Simulation summary

* Hf$_{6}$N$_{7}$ (space group P$\bar{3}$m1): r2SCAN ΔE$_{f}$ -1.68 eV/atom
* CdSc2Se4 (space group Fd-3m), (111) surface: r²SCAN+rVV10 E$_{surf}$ 0.79 J/m^2
* ThTiN2 (space group Pmmn), (101) surface: r2SCAN work function φ 3.18 eV
* As$_{2}$NiTa (space group P6$_{3}$/mmc), (0001) slab: RPBE DFT (RPBE) adsorption energy for H* -0.23 eV
* Hf$_{29}$N$_{18}$O$_{32}$Ti (space group Cm): r2SCAN (remark: the magnetic order is undecided) maximum magnetic moment on an individual atom 1.22 Bohr magnetons, μ_0M_s 0.02 T, energy advantage of parallel spin alignment over the best alternative arrangement 0.0 meV per magnetic atom
* BaNb$_{2}$O$_{4}$ (space group Cmm2): r2SCAN modulus of rigidity 66 GPa, tensile modulus 173 GPa
* B$_{4}$Ga$_{2}$Mo$_{2}$Ti (space group Immm): r2SCAN modulus of rigidity 165 GPa, tensile modulus 400 GPa
* IrNi$_{2}$Pt (space group P4/mmm): r2SCAN bulk modulus K 255 GPa
* TiTa3Al8 (space group P4/mmm): r2SCAN ΔE$_{f}$ -0.35 eV/atom
* Al2SiCN2 (space group Cmc21): HSE06 calculated minimum direct energy gap 4.97 eV, theoretical density 3.26 g cm⁻³, energy above the lowest-energy combination of other phases 36 meV/atom
* Sc4Ru3Ga (space group Im-3m), (110) surface: r2SCAN molecular CH$_{4}$ adsorption energy (DFT, r2SCAN) -0.11 eV
* Co$_{2}$Ge$_{3}$Sm$_{3}$ (space group Cmcm): r2SCAN (remark: 4f levels left out) calculated VBM–CBM gap 0.00 eV
* C$_{3}$Ga$_{2}$Ge$_{4}$Ti$_{4}$V$_{2}$ (space group C2/c): PBEsol volume per atom 13.7 Å3/atom
* Al$_{5}$In$_{4}$Sb$_{9}$ (space group I$\bar{4}$m2), (100) slab: r²SCAN+rVV10 E$_{surf}$ 0.67 J/m^2
* BaLu2Se4 (space group Pnma): DD-RSH-CAM with spin-orbit coupling calculated VBM–CBM gap 2.40 eV
* O$_{41}$Te$_{20}$ (space group P1): r2SCAN modulus of rigidity 23 GPa, tensile modulus 52 GPa
* MoO$_{9}$TiV$_{4}$ (space group P321): HSE06 calculated VBM–CBM gap 1.19 eV
* BeCd$_{2}$Te$_{4}$Zn (space group I$\bar{4}$): PBEsol ΔE$_{f}$ -0.37 eV/atom
* AlCKS$_{6}$Si$_{3}$ (space group R3m), (10$\bar{1}$7) slab: r²SCAN+rVV10 (remark: may be polar) E$_{surf}$ 0.76 J/m^2
* ordered inverse spinel magnesium indium oxide (space group P4$_{1}$22), compare: mixture: PBEsol PBEsol band gap 1.47 eV
* Al$_{3}$As$_{2}$Sb (space group Imm2), (411) slab: r²SCAN+rVV10 E$_{surf}$ 1.09 J/m^2
* BaCsF$_{12}$K$_{2}$LiMg$_{3}$ (space group Cmcm): r²SCAN+rVV10 bulk modulus K 65 GPa
* K$_{3}$O$_{5}$V (space group Cm): r2SCAN net spin moment 0.00 Bohr magnetons per atom
* orthorhombic perovskite PZO (space group Pbam), (110) slab: r2SCAN E$_{surf}$ 0.99 J/m^2